Simulation summary

WMo3Te8 in No. 25 / r2SCAN+rVV10 (remark: doubtful) / orientationally averaged effective hole mass (harmonic average): 1.375 m_e
W4SSe7 in No. 156, -3% strain along the [11-20] axis, no transverse cell relaxation / LDA / orientationally averaged effective hole mass (harmonic average): 1.030 m_e
PbCaHf2O6 in I-42m / PBE / orientationally averaged effective hole mass (harmonic average): 1.435 m_e
ScInO3 in No. 12 / PBE / orientationally averaged effective hole mass (harmonic average): 2.660 m_e